Computed values

| crystal | space group | system | theory | remark | net magnetic moment μ [μB/atom] |
|---|---|---|---|---|---|
| Sr2LaNiO5 | Cmc21 | - | r²SCAN | - | 0.0 |
| Mn2BiCl | P-6m2 | - | HSE06 | - | 0.0 |
| Mn2FeCo | P4/mmm | - | PBE | - | 1.7 |
| Mn2PI | R-3m | - | PBE | not the ground state | 1.3 |
| NiS (nickel sulphide) | P63/mmc | same cell size and shape as NiSe | PBEsol | - | 0.0 |
| CrSe2 | - | sheet | HSE06 | - | 0.8 |
| Ta4Co7P6 | Im-3m | - | PBE | - | 0.2 |
| RuFeO2F2 | C2/c | - | r²SCAN | - | 0.0 |
| CeCu2SiGe | I4mm | - | LDA | - | 0.1 |
| LiFe6SnGe3 | R3m | (0001) biaxial strain, ε = -1.6% | PBE | - | 1.0 |
| CuCoOS | Cm | - | BLYP | - | 0.0 |
| Mn24Co4Al | I-43m | - | PBE | - | 0.0 |